- Q³ α-cristobalite SiO2(101) surface (4.9 SiOH nm⁻²), band of the Hf-S stretch of SH bonded to Hf (mixed with the torsion of SH bonded to Hf; one mode per cell) at the reacting site after the step O-HfBr3* + H2S → O-HfBr2(SH)* + HBr (earlier: HfBr4 binds at O-H and loses Br as HBr), lateral cell size 1.6 nm²: rev-vdW-DF2 (remark: the product may have lower forms) mean length of the stretching bonds 2.479 Å
- C (Fd-3m), Mg on C's site next to S on C's site, charge +1, spin 1/2, about C3v symmetry, nucleus: C with 4 C at 1.50 to 1.55 Å, 2.4 Å from the atom with the most spin, mean of 3 alike: PBEsol on HSE06 geometries isotropic ¹³C hyperfine coupling a 4.31 MHz, axial ¹³C hyperfine coupling b (A∥ = a + 2b) 1.48 MHz, net spin on the atom (in its Voronoi cell) 0.010 electrons
- transition state of the gas-phase reaction Hf(MeCp)2(CH3)2 + Si(OH)2(OSiH3)2 → Hf(OSi(OH)(OSiH3)2)(MeCp)2(CH3) + CH4, singlet path; second reactant: a molecular model of a geminal silanol; surface modeled: silica: ωB97X-D3(BJ) magnitude of the imaginary frequency 320 cm-1, Hf-H distance (additional bond between the two reactants) 2.23 Å, Hf-H Mayer bond order (additional bond between the two reactants) 0.14, total Hirshfeld charge on the first reactant's atoms 0.05 e
- monoclinic HfO2 (P21/c), Os on Hf's site, charge -1, spin 1/2, about C1 symmetry, nucleus: O with 3 Hf at 2.13 to 2.24 Å and 1 Os at 2.21 Å, 2.21 Å from the atom with the most spin: DD-PBE0 on HSE06 geometries isotropic ¹⁷O hyperfine coupling a -5.22 MHz, axial ¹⁷O hyperfine coupling b (A∥ = a + 2b) -2.19 MHz, quadrupole coupling eQVzz/h of ¹⁷O -2.41 MHz, net spin on the atom (in its Voronoi cell) 0.014 electrons
- Pd(111) with a terrace F density of 3.8 per nm², etch step *PdF + *F → PdF2(g) (the Pd is an adatom, and takes F from the terrace), lateral cell area of 1.05 nm²: r2SCAN+rVV10 (remark: not checked against measurements; r2SCAN+rVV10's magnetism here may be an artefact; the saddle may be that of another motion) activation barrier 0.00 eV, reverse barrier (from the adsorbed products) 0.77 eV
- NH2NH(ads) on Rh(100): rev-vdW-DF2 (remark: this method missed its lab check) formation energy (against NH3(g) and H2(g)) 0.35 eV
- gaseous Sb(OH)(OiPr)2, name: hydroxodiisopropoxoantimony: binary-encounter-Bethe (BEB) theory on Hartree-Fock orbitals with an ωB97M-V threshold (remark: not checked against measurements) total electron-impact ionization cross section at 10 eV 0.0618 Å², total electron-impact ionization cross section at 12 eV 0.367 Å², total electron-impact ionization cross section at 15 eV 1.88 Å², total electron-impact ionization cross section at 20 eV 6.66 Å², total electron-impact ionization cross section at 30 eV 14.4 Å², total electron-impact ionization cross section at 50 eV 21.4 Å²
- hydroxylated α-Al2O3(0001), with 5.1 terminal OH and 5.1 bridging OH per nm², surface O atom (bonded to 2 H and Al; donating an H bond to O; 0.3 Å below the adsorbate-free surface's top heavy atom) beside intact adsorbed pyridine, coverage 0.73 per nm²: r2SCAN+rVV10 (remark: a bond of the surface opens) shortest bond length O-H 0.97 Å, longest bond length O-H 1.02 Å, bond length O-Al 1.96 Å, hydrogen-bond length from H to its acceptor (donated to O) 1.53 Å
- one Se atom on free-standing monolayer h-BN with a 21.8° tilt grain boundary of pentagons and heptagons containing N–N bonds, the two faces of the relaxed defect are inequivalent, one labelled upper: HSE06-D3(BJ) on r2SCAN+rVV10 geometries (remark: r2SCAN+rVV10 missed the one such barrier measured; bonds of the sheet break open; partly strain, at r2SCAN+rVV10's lattice constant) energy relative to the free atom (at the transition state for passing through) 3.02 eV, energy relative to an adatom on the pristine sheet (at the transition state for passing through) 3.50 eV
- 3C-SiC, Ag_Si, 3C polytype, charge -1, spin 1, about C3v symmetry, nucleus: C with 3 Si at 1.82 to 1.84 Å and 1 Ag at 2.15 Å, with the most spin, mean of 3 alike: PBEsol on HSE06 geometries isotropic ¹³C hyperfine coupling a 13.2 MHz, axial ¹³C hyperfine coupling b (A∥ = a + 2b) 14.0 MHz, net spin on the atom (in its Voronoi cell) 0.318 electrons
- non-crystalline In-Zn oxide of metal composition In:Zn = 1:2, O atom (bonded to 4 Zn; to 5 Zn without the defect; 2.51 Å from the defect) at an O vacancy with one H 2.9 Å away (charge -1; as H on metal; the missing O was bonded to 4 Zn; the metals nearest to the vacant site are Zn at 1.5 Å, Zn at 1.6 Å, Zn at 1.8 Å, Zn at 2.3 Å and Zn at 3.2 Å): HSE06 on r2SCAN geometries (remark: such values missed their lab check; a learned potential made the glass; it may ionize in a larger cell; metals trap two of the electrons, and in HSE06 such forms are almost never as stable as charge +1; the sign means little, as η is near 1) quadrupole coupling C_Q of ¹⁷O 2.73 MHz
- Si2N2O, knocked-on nitrogen atom, sinoite-type, c < b < a setting, 3-coordinated by Si, 200-atom cell, T = 0 K, PKA direction ~3° from [010], 26° from the closest bond direction, passing 0.6 Å from the N atom 2.8 Å ahead, one run, E_PKA = 27.1 eV: r2SCAN molecular dynamics time of the highest potential energy 41.3 fs, distance of the struck atom from its site (at the highest potential energy) 2.65 Å, closest N-N approach in the cell 1.35 Å, closest N-O approach in the cell 2.15 Å, closest N-Si approach in the cell 1.19 Å, closest O-O approach in the cell 2.70 Å